DFT results

At the WC level, the (100) face of monoclinic In5Sn2Bi4 (P2/m) (8.3 Å thick film) (remark: doubtful: it includes the strain energy of another functional's geometry) shows a surface energy of 0.4 J/m².

At the r2SCAN level, rhombohedral Hf3RhS6 (R-3) shows a density of states within about 0.2 eV of the Fermi level of 0.477 states/eV per atom.

According to r2SCAN, the point defect Sb_i^{0} in trigonal Ca3Bi2Sb (P-31m) (relative to the pure elements, supercell of 36 atoms) (remark: doubtful) has a defect formation energy of 0.8 eV.

According to r2SCAN, the (100) face of InRhO3 perovskite (10.8 Å thick film) has a computed smallest direct gap of 0.700 eV.

At the PET-MAD-S 1.6 (machine-learned potential) level, tetragonal W3Si4 (I4/mmm) shows a lowest optical phonon at the zone centre (negative if imaginary) of 122.5 cm⁻¹.

According to PBEsol, the point defect W_Au in yuanjiangite (AuSn) (1/16 substitution) has a density of states within about 0.4 eV of the Fermi level of 0.440 states/eV per atom.

According to PBEsol, monoclinic Nb3PS6 (P2_1/m) has an energy of formation of -0.8 eV per atom.

According to PBEsol, the (100) face of orthorhombic HfCoSi2 (Cmcm) (9.3 Å thick film) has a surface energy of 2.1 J/m².

According to r2SCAN, the (100) face of tetragonal Rh4Pt5 (I4/mmm) (8.2 Å thick film) has a density of states within about 0.2 eV of the Fermi level of 1.784 states/eV per atom.

At the TASK level, the (11-20) face of hexagonal PtPd3 (P-6m2) (5.5 Å thick film) shows a work function of 4.7 eV.

At the HSE06 level, the (11-20) face of rhombohedral KScSe2 (R3m) (17.7 Å thick film) shows a surface energy of 0.5 J/m².

According to PET-OMat-S (machine-learned potential), rhombohedral Ir2Ni3 (R-3m) has a shear modulus (Hill average) of 120.1 GPa, a Young's modulus (Hill average) of 309.2 GPa, an elastic constant C11 of 444.1 GPa, an elastic constant C12 of 172.2 GPa, an elastic constant C13 of 142.9 GPa and an elastic constant C33 of 386.7 GPa.

At the r2SCAN+D3(BJ)-ATM level, a sheet of monoclinic WMo3ReS10 (Cm) (1-layer slab) shows an energy of formation of -0.9 eV per atom.

At the r2SCAN level, the (101) face of tetragonal Sr2PdIn2Sn4 (I4/mmm) (22.7 Å thick film) shows a density of states within about 0.2 eV of the Fermi level of 0.396 states/eV per atom.

According to r2SCAN, the point defect Ti_In in InVO4-V (1/4 substitution) has a substitution energy of -4.1 eV.

At the PBEsol level, orthorhombic Y7Pd2S2 (Imm2) shows an energy of formation of -1.1 eV per atom.

At the GAM level, the point defect V_Si^{0} (next to 2 Ge, 1 Si and 1 Sn) in orthorhombic Si4Ge3Sn (Amm2) (relative to the pure elements, supercell of 32 atoms) (remark: doubtful: it includes the strain energy of another functional's geometry) shows a defect formation energy of 0.9 eV.

At the PET-OMat-S (machine-learned potential) level, the point defect V_Sn^{0} (site 4 of 4) in trigonal Au3Cu5Sn8 (P-3m1) (relative to the pure elements, supercell of 48 atoms) shows a defect formation energy of 1.2 eV.

At the PBEsol level, hexagonal Fr3OI (P6_3/mmc) (remark: without LO-TO splitting) shows a top optical phonon of 297 cm⁻¹.

According to r2SCAN+D4, Bi substituting for Po in La2PoH4 (R-3m) (1 in 4) (remark: doubtful: it includes the strain energy of another functional's geometry) has a substitution energy of 1.8 eV.

According to r2SCAN, Hf2ZrN2 (R3m) has a volume of 14 Å³ per atom.

According to r2SCAN, a (010) film of YbF3 (approximately 10 Å thick) (remark: 4f levels left out) has an ionization potential of 9.7 eV.

At the SCAN+rVV10 level, hexagonal K6AsBi (P-6m2) shows an energy of formation of -0.4 eV per atom.

At the PBEsol level, the (11-20) face of trigonal BaRhBiO6 (P312) (5.4 Å thick film) shows a mean distance to the nearest neighbour of 1.953 Å, a distance between the film's outermost nuclei of 5.088 Å and a shortest distance between two atoms of 1.753 Å.